{"formula": "orthorhombic ordered Nb0.5Ta0.5Ge", "sg": "Pmm2", "xc": "PBEsol", "V/N [Å^3/atom]": 16.6}
{"formula": "cubic Ni7Ti4Ge6", "sg": "Im-3m", "xc": "PW91", "largest atomic spin magnetic moment [μ_B]": 0.000}